{"formula": "Ti2NbRu6Al3", "sg": "C2/m", "case": "neutral vacant ruthenium site (next to 4 Al, 2 Nb and 2 Ti), 24-atom cell", "xc": "DFT-PBEsol", "near-Fermi-level density of states (DOS, window half-width ≈ 0.4 eV) [states/eV per atom]": 0.668}
{"formula": "Zr2Ta4C5Si", "sg": "Pm", "case": "neutral C vacancy (site 1 of 5), 24-atom cell", "xc": "DFT-r2SCAN", "near-Fermi-level density of states (DOS, window half-width ≈ 0.4 eV) [states/eV per atom]": 0.360}
{"formula": "Co2Pt", "sg": "Pnma", "case": "neutral vacant platinum site, 24-atom cell", "xc": "DFT-r2SCAN", "near-Fermi-level density of states (DOS, window half-width ≈ 0.4 eV) [states/eV per atom]": 0.814, "spin polarisation near the Fermi level [%]": -69.11, "total spin moment per cell [Bohr magnetons]": 34.05, "largest single-site spin moment (m_max) [Bohr magnetons]": 2.159}
{"formula": "SrMg6Ag2", "sg": "P4/mmm", "case": "K substituting for Sr, 1 in 4", "xc": "OFR2", "near-Fermi-level density of states (DOS, window half-width ≈ 0.4 eV) [states/eV per atom]": 0.404}
{"formula": "L21 TiNi2Sn", "case": "silicon on the tin site, 1 in 8", "xc": "DFT-HSE06", "near-Fermi-level density of states (DOS, window half-width ≈ 0.4 eV) [states/eV per atom]": 0.391}
{"formula": "YbPd3Pt2", "sg": "Cmmm", "xc": "DFT-PBEsol", "remark": "doubtful: two programs disagree under PBEsol", "near-Fermi-level density of states (DOS, window half-width ≈ 0.4 eV) [states/eV per atom]": 0.735}
{"formula": "Cu6ZnGa", "sg": "P-6m2", "case": "silicon on the gallium site, 1 in 6", "xc": "BEEF-vdW", "near-Fermi-level density of states (DOS, window half-width ≈ 0.4 eV) [states/eV per atom]": 0.289}
{"formula": "Sr3Ga2GeSi", "sg": "C2", "xc": "DFT (LDA)", "near-Fermi-level density of states (DOS, window half-width ≈ 0.4 eV) [states/eV per atom]": 0.314}